Computed values

At the the study of doping limits (r²SCAN, against HSE06's band edges) level, La3Cu3Sb4 [I-43d] shows a n-type doping limit below the conduction-band bottom of 0.059 eV and a p-type doping limit above the valence-band top of -0.56 eV.